DFT results

| Formula | Space group | System | Functional | Remark | Calculated VBM–CBM gap [eV] |
|---|---|---|---|---|---|
| wurtzite BSb | - | - | HSEsol | - | 1.30 |
| Co4Ni4As3P | I4mm | - | r2SCAN+rVV10 | - | 0.00 |
| Sn4AsBr5 | C2/m | - | evGW0@PBEsol | - | 1.02 |
| Hf4PbGeAs6 | I-42m | - | DFT-HSE06 | - | 0.00 |
| grossite (CaAl4O7) | - | - | DFT-HSE06 | - | 5.82 |
| Au2ZnSiTe4 | I-4 | - | DFT-HSE06 | - | 0.63 |
| Sb2AsS2 | C2/m | at 3 GPa | HSE06+D3(BJ) | doubtful: the gap is so narrow that the bands may be crossed or inverted | 0.14 |
| intermetallic HfAu2Zn | Fm-3m | - | rVV10 | - | 0.00 |